DFT results

hexagonal nickel monoantimonide, reaction: emptying_Sb | the RPA on a reaction (on r²SCAN's orbitals) | mean energy to give off all its Sb as a solid by the RPA: 0.58 eV per Sb atom